{"formula": "orthorhombic Co5Mo2Rh", "sg": "Amm2", "xc": "PET-OMat-S (machine-learned potential)", "lowest q = 0 optical phonon frequency ν_opt (minus sign if imaginary) [cm⁻¹]": 118.9}